First-principles data

(001) facet of monoclinic-phase HfO2, fluorinated to 7.6 bridging F per nm², surface Hf atom (bonded to 4 O and 2 F, and to Cl of the adsorbate; 1.0 Å below the adsorbate-free surface's top heavy atom) beside intact adsorbed BCl3, surface coverage 0.95 nm⁻²
functional: r2SCAN+rVV10
remark: one of several forms of this termination; the surface is metastable, as it has a lower form; partly dissociated, with a bond stretched by over 18%
shortest Hf–O bond length: 2.03 Å
Hf-O bond length (max): 2.23 Å
shortest Hf–F bond length: 2.08 Å
Hf-F bond length (max): 2.09 Å
interatomic distance of the Hf-Cl bond (substrate to adsorbate): 2.55 Å

α-quartz SiO2 (No. 154), complex formed by Zr incorporated on the Si sublattice and Ge incorporated on the Si sublattice, charge -1, spin 1/2, about C1 symmetry, nucleus: Si with 4 O at 1.59 to 1.64 Å, 3.08 Å from the atom with the most spin
functional: HSE06
remark: a lower, rearranged state exists
site spin magnetisation (Voronoi-cell integration): 0.009 electrons
PAW-sphere s spin population of the atom: 0.002 electrons
l = 1 component of the spin population in the atom's PAW sphere: 0.004 electrons
d-projected spin magnetization within the atom's PAW sphere: 0.003 electrons